Simulation summary

With DFT-r2SCAN, we obtain for a neutral Zr vacancy (next to 12 Zr) in MgZr3 (P4/mmm, no. 123) (cell size N_atoms = 36) a mean outward relaxation of the nearest neighbours around the defect of -0.034 Å and a largest displacement magnitude among host-lattice atoms of 0.059 Å. Calculations on a neutral H interstitial defect in AuHf (P4/nmm, no. 129) (32-atom cell, chemical potentials of the pure elements) with DFT-r2SCAN yield an energy of formation of -0.81 eV. With DFT-HSE06, we obtain for a neutral Zn-on-Ga antisite in Sc3Zn2Ga (P-3m1) (36-atom cell, from the pure elements) (remark: doubtful: it includes the strain energy of another functional's geometry) an energy of formation of 0.64 eV. With GAM, we obtain for Co4FeNi3(11-20) surface (R3m, no. 160) (3.7 Å thick film) (remark: doubtful: it includes the strain energy of another functional's geometry) a surface energy per unit area of 2.49 J/m².